DFT results

PBE gives a 2D form of GeO an ionization potential of 5.47 eV. PBE+D3(BJ) predicts that a 2D form of Bi$_2$Sb$_4$Se$_6$Te$_3$ (-1.2% in-plane biaxial strain) has an ionization potential of 5.52 eV. vdW-DF-cx predicts that a 2D form of Pb$_2$SSe (uniaxial ε = +2% along the shortest lattice translation) (remark: doubtful) has an ionization potential of 4.42 eV. r2SCAN gives a 2D form of OPb (ε$_{yy}$ = +2.4%, other strain components zero, y in-plane and ⊥ shortest lattice vector) an ionization potential of 4.99 eV. PBE+D3(BJ) gives a 2D form of As$_2$Te$_3$ (+1.2% in-plane biaxial strain) an ionization potential of 4.81 eV. HSE06@PBE gives a 2D form of Br$_5$ClGeZn (remark: doubtful) an ionization potential of 7.78 eV. HSEsol predicts that a 2D form of SSeW (remark: doubtful) has an ionization potential of 5.56 eV. r2SCAN gives a 2D form of GeSc$_2$Se$_4$ (+1.5% in-plane biaxial strain) (remark: doubtful) an ionization potential of 5.12 eV. HSE06@PBE predicts that a 2D form of Ge$_2$SSe (+1% in-plane biaxial strain) has an ionization potential of 4.71 eV. HSE03 predicts that a 2D form of S$_6$Sn$_2$Ti (+1.5% in-plane biaxial strain) has an ionization potential of 6.94 eV. PBEsol predicts that a 2D form of S$_2$Se$_2$SiSn (+2.4% in-plane biaxial strain) (remark: doubtful) has an ionization potential of 5.92 eV. r2SCAN predicts that a sheet of PtSSe has an ionization potential of 6.17 eV.